1. Rb2LiCrBr6 (P-3m1), (10-10) surface, 6.3 Å film: HISS largest spin moment on one atom 3.054 μB
2. CoOsF6 (R-3), (11-20) slab, film thickness 10.4 Å: r2SCAN+rVV10 largest spin moment on one atom 2.701 μB